Computed values

ordered Hf0.5Zr0.5TaSi2 [Pmm2, orthorhombic], neutral antisite Ta on the Zr sublattice (Ta_Zr), 32-atom host supercell, chemical potentials taken from the elemental phases | WC (remark: doubtful: it includes the strain energy of another functional's geometry) | defect formation energy 0.35 eV
ordered Ge0.25Si0.75O2 [Pmmm, orthorhombic], neutral O vacancy (V_O) (site 4 of 4), 36-atom host supercell, chemical potentials taken from the elemental phases | DFT-PBE | defect formation energy 6.32 eV
N4 Sn3 [P31c, trigonal], neutral Sn vacancy (V_Sn) (site 1 of 2), N-rich limit, 28-atom supercell | PET-OMat-S (machine-learned potential) | defect formation energy 8.56 eV
HfSnGe2O8 [Cmm2], neutral Hf-on-Ge antisite (site 2 of 2), 24-atom cell, from the pure elements | MACE-MPA-0 (machine-learned potential) | defect formation energy -5.60 eV